Compound	Symmetry	Case	Method	Remark	Result	experiment
NbSiSb	P4/nmm	(001) surface	r2SCAN meta-GGA	-	surface energy σ 0.88 J/m2	-
wurtzite GaBi	#186	-	HSE06+D3	-	mean atomic volume 30.4 Å3/atom	-
Al17O21N3	#1	-	r2SCANh	-	static dielectric constant ε0 9.0	-
TlGdSe2	#166	U: 5, valence: 3	r2SCAN+U, with Gd³⁺ and U = 5 eV	-	r2SCAN+U energy of the highest occupied 4f state -8.2 eV; bottom of the unoccupied 4f states (r2SCAN+U) 3.6 eV	-
half-Heusler NiZnSb	-	-	r2SCAN meta-GGA	-	avg. screening shift (Ni 2p3/2) 0.06 eV	-
Ga3AlN4	#8	-	r2SCAN meta-GGA	-	crystallographic density Dx 5.43 g/cm3; energy relative to competing phases 4 meV atom⁻¹; E_coh 4.78 eV/atom	-
FeCo3B4	Pm	-	r2SCAN meta-GGA	the magnetic order is undecided	magnetic moment per atom 0.13 Bohr magnetons per atom	-
double perovskite Ba2CaTeO6	-	-	HSE06 hybrid DFT	-	calculated band-gap energy 5.28 eV	-
LaAuTl2	#139	-	DFT (PBEsol)	-	Allen–Dynes logarithmic average frequency 5.6 meV; λL (clean limit) 60 nm; clean-limit coherence length 170 nm; relative spread of the superconducting gap Δk across the Fermi surface 26 %; λep⟨(ħω)²⟩ 45 meV²	-
MgHfIr2	#225	-	r2SCAN meta-GGA	-	modulus of rigidity 108 GPa; Young's modulus 276 GPa	-
CaS	F-43m	(110) surface	r2SCAN meta-GGA	-	ionisation energy 5.23 eV	-
La2Mo3O12	#15	-	r2SCAN meta-GGA	-	crystallographic density Dx 4.87 g/cm3; energy relative to competing phases -7 meV atom⁻¹; E_coh 6.20 eV/atom	density = 4.77 g/cm³ (289 K)